elpasolite caesium silver bismuth chloride, under 1 GPa pressure by DFT-PBEsol -> m_e* 0.37 m_e
double perovskite caesium silver indium bromide in #225 by DFT-PBEsol -> longitudinal wave speed c_L in a polycrystal 2.963 km s⁻¹, transverse wave speed c_T in a polycrystalline solid 1.488 km s⁻¹, Θ_D (elastic) 155.7 K